Computed values

Within BEEF-vdW, In7FeSe8 (indium iron selenide) in P3m1, trigonal (two dopants in close proximity) is found to have a computed HOMO-LUMO gap of 0.000 eV. Ru replacing Ga in chalcopyrite CuGaSe2 (1 out of 8) was studied in r2SCAN, where its computed HOMO-LUMO gap equals 0.000 eV. Pd substituting for Mg in Mg3N2 in Ia-3 (1 in 24) was studied in r2SCAN+D3(BJ), where its computed HOMO-LUMO gap equals 0.302 eV. A neutral Mg-on-Mo antisite in MgMoF5 (magnesium molybdenum fluoride) in C2/c, monoclinic (28-atom supercell) was studied in DD-r2SCANH (remark: not the ground state), where its computed HOMO-LUMO gap equals 1.108 eV, its total spin moment per cell equals 8 μ_B and its largest on-site spin moment equals 2.002 μ_B. Au replacing Pt in MgAgAs-type LuPtSb (1 out of 8) was studied in LDA, where its computed HOMO-LUMO gap equals 0.000 eV. Within DD-r2SCANH, F substituting for O in MoOCl4 in I4 (1 in 4) (remark: doubtful: the cell's symmetry or starting geometry may have kept it from a lower structure) is found to have a computed HOMO-LUMO gap of 0.000 eV. Within LAK, In3GaTe3Se in Cm, monoclinic is found to have a computed HOMO-LUMO gap of 0.000 eV. Within LDA, W replacing Cd in chalcopyrite CdSnAs2 in I-42d, tetragonal (1 out of 8) is found to have a computed HOMO-LUMO gap of 0.000 eV. Within HSE06, Sr replacing Bi (6-fold site) in pilsenite (Bi4Te3) (1 out of 16) is found to have a computed HOMO-LUMO gap of 0.000 eV. In replacing Al in Mn2CoAl intermetallic in F-43m, cubic (1 out of 8) was studied in B1WC, where its computed HOMO-LUMO gap equals 0.000 eV, its total spin moment per cell equals 64 μ_B and its largest on-site spin moment equals 3.675 μ_B. P replacing O (site 2 of 2) in tetragonal Pb3O4 (1 out of 16) was studied in PBEsol, where its computed HOMO-LUMO gap equals 0.056 eV. Within HSE06, Lu substituting for Ru in RuAl2 in Fddd (1 in 8) is found to have a computed HOMO-LUMO gap of 0.000 eV. Cu substituting for Ca in CaTeO4 in Pbcn (1 in 8) was studied in HSE06, where its computed HOMO-LUMO gap equals 3.352 eV, its total spin moment per cell equals 1 μ_B and its largest on-site spin moment equals 0.798 μ_B. Mn replacing W in wolframite-type MgWO4 in P2/c, monoclinic (1 out of 4) was studied in DD-r2SCANH, where its computed HOMO-LUMO gap equals 2.946 eV, its total spin moment per cell equals 1 μ_B and its largest on-site spin moment equals 2.282 μ_B. beta-WSi2 was studied in PBEsol, where its computed HOMO-LUMO gap equals 0.000 eV. BaCu6SeTe6 in P2, monoclinic was studied in PBEsol, where its computed HOMO-LUMO gap equals 0.000 eV.